Simulation summary

At the DFT-HSE06 level, SnSiC2 (P3m1) (P3m1 order with 12% unlike pairs) (remark: doubtful: it includes the strain energy of another functional's geometry) shows an energy relative to the P3m1 order with 25% unlike pairs of 6.088 meV/atom.

According to PBE0, hexagonal WN₂ (tungsten dinitride) (P6₃/mmc, no. 194) has a calculated band gap of 2.61 eV.

According to DFT-PBE, CdMgSn2O6 (R3) (-1.2% biaxial strain in the (11-20) plane) has an electron effective mass of 0.22 electron masses.

At the PBE+U level, orthorhombic SnCo₂MgO₆ (Amm2, no. 38) shows a calculated gap between filled and empty bands at the mesh's k-points, which can be wider than the band gap (0 if under 0.1 eV) of 0.73 eV.